With DFT (PBEsol), we obtain for Al2B2PN3 (Fmm2, #42) (remark: doubtful) a reciprocal of the direction-averaged inverse hole effective mass of 0.652 mₑ.
With optB86b-vdW, we obtain for SnGeSi (P3m1, #156) a near-Fermi-level density of states (DOS, window half-width ≈ 0.2 eV) of 0.051 states/eV per atom.
Calculations on a copper-for-germanium substitution (Cu_Ge) in MoGeSi (I4mm, #107) (20% Cu doping) with DFT-LDA yield a near-Fermi-level density of states (DOS, window half-width ≈ 0.4 eV) of 0.423 states/eV per atom.
Calculations on the sodium lanthanum oxide (001) surface (I41/amd, #141) (11.4 Å thick film) with DFT (PBEsol) yield a mean NN distance of 2.373 angstrom, a distance between the top and bottom atomic planes of the slab of 8.470 angstrom and a minimum distance between any two atoms of 2.299 angstrom.
With DFT (PBEsol), we obtain for the ordered Mg0.5Zn0.5O (010) surface (Cmmm, #65) (7.8 Å thick film) an electron work function of 5.06 eV.
With DFT-LDA, we obtain for a sheet of Pb3GeS4 (remark: doubtful) a VBM depth below vacuum of 4.31 eV.
Calculations on neutral arsenic on the selenium site (As_Se) (site 1 of 2) in a sheet of arsenic triselenide (30-atom simulation cell) with HSE06@PBE yield an electron affinity of 4.52 eV.
With DFT (PBEsol), we obtain for C14 Laves phase KAu2 a near-Fermi-level density of states (DOS, window half-width ≈ 0.4 eV) of 0.248 states/eV per atom.